Computed values

| formula | symmetry | functional | remark | result |
|---|---|---|---|---|
| hexagonal Pd₂Sn₃ intermetallic | P6₃/mmc | optB88-vdW | doubtful: it includes the strain energy of another functional's geometry | formation energy -0.41 eV/atom |
| rhombohedral scandium aluminum gallium nitride (Sc₂Al₂GaN₅) | R3̄m | DFT-r2SCAN | - | bulk modulus 239 GPa |
| CS14 | R-3m | TM | - | hole mass (harmonic mean over directions) 3.304 m_e |
| tetragonal TiLa₂N₂Se₂ | I4/mmm | DFT-r2SCAN | doubtful | mean electron effective mass 0.29 m_e |